First-principles data

Rb3SnBiSb2 [Cm] was studied in r2SCAN+rVV10, where its mean Bader effective charge Q_B of Rb equals 0.72 e, its mean Bader effective charge Q_B of Sn equals -0.11 e, its mean Bader effective charge Q_B of Bi equals -0.94 e and its mean Bader effective charge Q_B of Sb equals -0.56 e.
Nb14WGa [P4/mmm] was studied in r2SCAN, where its mean Bader effective charge Q_B of Nb equals 0.13 e, its mean Bader effective charge Q_B of W equals -0.94 e and its mean Bader effective charge Q_B of Ga equals -0.88 e.
Within r2SCAN, NaLiMgGe [F-43m] is found to have a mean Bader effective charge Q_B of Na of 0.76 e, a mean Bader effective charge Q_B of Li of 0.86 e, a mean Bader effective charge Q_B of Mg of 1.41 e and a mean Bader effective charge Q_B of Ge of -3.02 e.
Within r2SCAN+U, Ca3Fe2Ga2O10 [Pc] is found to have a mean Bader effective charge Q_B of Ca of 1.59 e, a mean Bader effective charge Q_B of Fe of 1.94 e, a mean Bader effective charge Q_B of Ga of 1.92 e and a mean Bader effective charge Q_B of O of -1.25 e.
BaCu(SeO4)2 [P-1] was studied in r2SCAN+U, where its mean Bader effective charge Q_B of Ba equals 1.71 e, its mean Bader effective charge Q_B of Cu equals 1.37 e, its mean Bader effective charge Q_B of Se equals 2.93 e and its mean Bader effective charge Q_B of O equals -1.12 e.
Within r2SCAN, W5MnIr6 [Immm] is found to have a mean Bader effective charge Q_B of W of 0.93 e, a mean Bader effective charge Q_B of Mn of 0.79 e and a mean Bader effective charge Q_B of Ir of -0.90 e.
MgPtGe [F-43m] was studied in r2SCAN, where its mean Bader effective charge Q_B of Mg equals 1.61 e, its mean Bader effective charge Q_B of Pt equals -1.75 e and its mean Bader effective charge Q_B of Ge equals 0.13 e.
Within r2SCAN, ZrRh2Zn [Fm-3m] is found to have a mean Bader effective charge Q_B of Zr of 1.71 e, a mean Bader effective charge Q_B of Rh of -0.97 e and a mean Bader effective charge Q_B of Zn of 0.22 e.
Within r2SCAN, CaCu2GeSe4 [I-42m] is found to have a mean Bader effective charge Q_B of Ca of 1.52 e, a mean Bader effective charge Q_B of Cu of 0.41 e, a mean Bader effective charge Q_B of Ge of 1.00 e and a mean Bader effective charge Q_B of Se of -0.84 e.
Sr2TbCu2GaO7 [Ima2] was studied in r2SCAN+U, where its mean Bader effective charge Q_B of Sr equals 1.61 e, its mean Bader effective charge Q_B of Tb equals 2.19 e, its mean Bader effective charge Q_B of Cu equals 1.10 e, its mean Bader effective charge Q_B of Ga equals 1.85 e and its mean Bader effective charge Q_B of O equals -1.35 e.
Within r2SCAN+U, Ba2UPuO6 [I4/m] is found to have a mean Bader effective charge Q_B of Ba of 1.57 e, a mean Bader effective charge Q_B of U of 2.75 e, a mean Bader effective charge Q_B of Pu of 2.09 e and a mean Bader effective charge Q_B of O of -1.33 e.
Within r2SCAN, Ca3Au8Sb [R3m] is found to have a mean Bader effective charge Q_B of Ca of 1.45 e, a mean Bader effective charge Q_B of Au of -0.51 e and a mean Bader effective charge Q_B of Sb of -0.25 e.
KTlHg2Cl8 [P-1] was studied in r2SCAN+rVV10, where its mean Bader effective charge Q_B of K equals 0.87 e, its mean Bader effective charge Q_B of Tl equals 1.38 e, its mean Bader effective charge Q_B of Hg equals 0.92 e and its mean Bader effective charge Q_B of Cl equals -0.51 e.
Within r2SCAN, La2Fe5Co12 [R-3m] is found to have a mean Bader effective charge Q_B of La of 1.42 e, a mean Bader effective charge Q_B of Fe of 0.10 e and a mean Bader effective charge Q_B of Co of -0.28 e.
KAlSiO4 [P31c] was studied in r2SCAN, where its mean Bader effective charge Q_B of K equals 0.88 e, its mean Bader effective charge Q_B of Al equals 2.58 e, its mean Bader effective charge Q_B of Si equals 3.34 e and its mean Bader effective charge Q_B of O equals -1.70 e.
Within r2SCAN, Ta3V2Ga3 [P63/mcm] is found to have a mean Bader effective charge Q_B of Ta of 0.59 e, a mean Bader effective charge Q_B of V of 0.74 e and a mean Bader effective charge Q_B of Ga of -1.08 e.